First-principles data

According to PET-MAD-S 1.6+D3(BJ) (machine-learned potential), Bi2MgSn (I-42d) has a bulk modulus of 35 GPa.

At the DFT-PBEsol level, the Ge2PtTi6(10-10) surface (P-62m) (6.2 Å film) shows a density of states within about 0.2 eV of the Fermi level of 1.484 states/eV per atom.

At the DFT-PBEsol level, a (11-20)-cut slab of C4Ti2VW (about 8 Å thick, with Nb for the outermost Ti) shows a work function of 4.2 eV.

At the DFT-r2SCAN level, the KLiO(110) surface (Cmce) (12.8 Å film) shows an ionization energy of 2.9 eV.

At the PET-OMat-S (machine-learned potential) level, the (010) surface of Fe2PtNi4 (Cm) (5.1 Å film) shows a surface energy of 2.2 J/m2.

According to DFT-PBEsol, Zn_Sn⁰ in MgO4SnZn2 (Cm) (32-atom cell, from the pure elements) has a defect formation energy of -1.2 eV.

According to DSH, V_O⁰ (site 1 of 4) in Cl2MgO8 (P2_1/c) (44-atom cell) has a computed widest gap near the Fermi level of 10.03 eV and a computed gap between filled and empty levels of 10.03 eV.

According to OFR2, As_P (4-fold site) in Cu4LaP3 (P4/mmm) (1 in 12) has a density of states within about 0.4 eV of the Fermi level of 0.363 states/eV per atom.

According to DFT-r2SCAN, a neutral S-on-Hg antisite (site 1 of 3) in HgZnS2 (Pm) (24-atom cell) has a mean outward shift of the defect site's first shell of neighbours of 0.080 Å and a largest shift of a host atom of 1.106 Å.

At the DFT-r2SCAN level, GeHgSe (P3m1) shows a computed band gap of 0.0 eV.

According to DFT-PBEsol, Be2GeIn4N8Si (Amm2) has a mean electron mass of 0.16 m_e.

According to mBJ, NbO8ScTaY (P2) has a mean electron mass of 2.68 m_e.

According to r2SCAN+rVV10, vanadium substituting for tantalum (site 1 of 2) in MoS8Ta2W (P3m1) (1 in 6) has a largest spin moment on one atom of 1.470 μB.

At the DFT-r2SCAN level, the (110) surface of Ti3Ir (Fm-3m) (4.4 Å film) shows a work function of 4.1 eV.

According to rev-vdW-DF2, a two-dimensional (2D) nanosheet of MoS6SnW (Cm) (2 layers) has an ionization energy of 5.5 eV.

At the DFT-HSE06 level, Zr substituting for Nb in NbOI3 (C2) (1 in 6) shows a computed widest gap near the Fermi level of 1.333 eV and a computed gap between filled and empty levels of 0.000 eV.